Calculated properties

potassium dichloroiodate [Pnma] / r2SCAN+rVV10 / D_calc 3.25 g/cm³ / formation energy ΔEcp relative to the most competing phases 9 meV atom⁻¹ / E_coh per atom 2.55 eV atom⁻¹
TlTe4 [I4/mmm] / r2SCAN+rVV10 / formation energy from the elements -0.02 eV atom⁻¹